We ran r²SCAN+rVV10 on a surface N atom (bonded to 3 Al, and to Al of the adsorbate; level with the adsorbate-free surface's top heavy atom) beside reacted AlMe2(OiPr) (split into C4H10AlO (on Al and N) and CH3 (on Al)) on clean (101̄0)-oriented AlN surface (θ = 0.59 nm⁻²) (remark: other products may be lower) and found that its shortest N-Al bond distance is 1.87 Å, its length of the longest nitrogen–aluminum bond is 1.92 Å and its distance from surface N to the bonded Al atom of the adsorbate is 1.89 Å.